DFT results

| Formula | Symmetry | Method | Result |
|---|---|---|---|
| Y2Ni2Au | P4/mbm | DFT (r2SCAN) | orbital-resolved DOS at E_F for Y 4d (eV⁻¹ per Y atom) 0.86; orbital-resolved DOS at E_F for Ni 3d (eV⁻¹ per Ni atom) 0.47; orbital-resolved DOS at E_F for Au 5d (eV⁻¹ per Au atom) 0.091 |
| RuOF | P42/m | DFT (r2SCAN) | largest on-site spin moment (sphere-integrated) 0.35 μB; energy of the lowest competing magnetic order relative to the lowest altermagnetic order -3.9 meV per magnetic atom |
| LaCu₂Zn | P6₃/mmc | DFT (r2SCAN) | Re(ε) at 633 nm -11; optical dielectric constant (imaginary part, 633 nm) 13 |
| Ni₂Ge₃O₈ | C2/m | r2SCAN+U | average QTAIM charge of Ni 1.37 e; average QTAIM charge of Ge 2.51 e; average QTAIM charge of O -1.28 e |
| C₆H₁₆O₄SSn | P1̄ | r2SCAN+rVV10 | bulk-to-shear modulus ratio 2.22; compressional wave velocity 3.17 km/s; transverse wave speed c_T 1.68 km/s; Debye sound velocity v_D 1.88 km/s; Debye temp. 266 K; minimum phonon thermal conductivity 0.82 W/m·K |
| NiTiO₃ | P1 | r2SCAN+U | electron DOS effective mass 4.7 m0; effective density of states in the conduction band at room temperature 2.6e+20 cm⁻³; E(next same-spin CB) − E(lowest CB) 0.06 eV; energy separation to the opposite-spin conduction band minimum 0.06 eV; effective mass of holes 6.9 m0; hole density-of-states effective mass 4.3 m0 |
| PtAu₆Zn₁₀ | P3̄1m | DFT (r2SCAN) | Re(ε) at 633 nm -18; optical dielectric constant (imaginary part, 633 nm) 18 |
| HfPd₁₄In | P4/mmm | DFT (r2SCAN) | ρλ figure of merit along the worst transport axis 13.5 ×10⁻¹⁶ Ω m² |